We ran r2SCAN on SrWO4 in No. 14 and found that its VB1–VB2 splitting is 0.00 eV.
When Mg6AuSn2 in Immm is calculated with r2SCAN, the nearest-neighbour Mg–Au distance is 2.74 angstrom and the nearest-neighbour Mg–Sn distance is 2.92 angstrom.
We ran HSE06 on Na(H2SeO3)(HSeO3) in No. 7 and found that its calculated smallest direct band-gap energy Eg,dir is 5.37 eV and its calculated band gap with SOC is 5.30 eV. As measured, Na(H2SeO3)(HSeO3) (α, P21/c) has an optical gap of 4.95 eV (single crystal, 293 K, optical absorption edge).
When Er2MnC4 in P-1 is calculated with r2SCAN, the net magnetisation without the 4f contribution is 0.00 μB per formula unit.
When Zr6NiZn5 in No. 71 is calculated with r2SCAN, the cell volume per atom is 18.1 Å³/atom.
We ran r2SCAN+rVV10 on C28H20Br2HgN8O2 in No. 2 and found that its nearest-neighbour N–H distance is 1.02 angstrom, its nearest-neighbour C–H distance is 1.08 angstrom, its nearest-neighbour C–O distance is 1.23 angstrom, its nearest-neighbour C–N distance is 1.32 angstrom, its C–C nearest-neighbor distance is 1.37 angstrom and its nearest-neighbour Hg–N distance is 2.56 angstrom.
When KPt6AgB2 in P6/mmm is calculated with r2SCAN, the cell volume per atom is 15.1 Å³/atom.
We ran r2SCAN+rVV10 on ScPuBr5 in No. 11 and found that its m*_DOS (electrons) is 3.2 mₑ, its CB effective density of states at 300 K is 1.5e+20 cm^-3, its separation between the lowest conduction band and the next one of the same spin is 0.03 eV, its energy offset to the CBM of the other spin channel is 0.39 eV, its hole effective mass is 5.0 mₑ and its density of states effective mass of holes is 3.1 mₑ.